DFT results

compound, space group, case, functional, remark, E_step per period along the step [meV], step energy per unit length [meV/Å]
wolfram, "Im-3m, no. 229", "ledge along [001] on the (110)-oriented surface, non-reconstructed (310) vicinal slab, 1 ML step height, 4.5 Å terrace width", DFT-PBEsol, the same calculation in r2SCAN+rVV10 missed its lab check, 902, 285.6